| crystal | space group | system | method | position of the highest occupied 4f level (r2SCAN+U) [eV] | lowest-lying empty 4f level position calculated with r2SCAN + Hubbard U [eV] |
|---|---|---|---|---|---|
| pyrochlore Hf₂Nd₂O₇ | - | U: 5, valence: 3 | r2SCAN+U, with Nd³⁺ and U = 5 eV | -2.4 | 4.5 |
| Gd₂Si₂O₇ | P2₁/c | U: 5, valence: 3 | r2SCAN+U, with Gd³⁺ and U = 5 eV | -5.0 | 6.8 |